formula	case	method	remark	areal density of contacts between zirconium in the film and silicon in the electrode [per nm²]	shortest contact distance between film Zr and electrode Si atoms [Å]	average Zr(film)–Si(electrode) contact distance [Å]
slab of Pca2_1 Hf0.5Zr0.5O2(001) in contact on both sides with the Si face of short-circuited CoSi2(001) electrodes	8 cation planes thick, ordered alloy, fluorite-type CoSi2 strained to fit the film, abrupt single-domain model, polarization counted from cubic fluorite, with 1/2 O added for each outermost cation at its top interface, polarized away from the top interface, at the interface that the polarization points toward	r2SCAN+rVV10	not checked against measurements; the electrode is strained by up to 5.1%	15.1	2.86	2.95